r²SCAN-L predicts that SnGeZrF8 [Cm] (remark: doubtful: it includes the strain energy of another functional's geometry) has a heat of formation of -2.93 eV atom⁻¹.
HSE03 predicts that the (11-20) face of AuCu2InSn4 [P-3m1, no. 164] (thickness t = 10.8 Å) (remark: doubtful: it includes the strain energy of another functional's geometry) has a surface formation energy of 0.57 J m-2.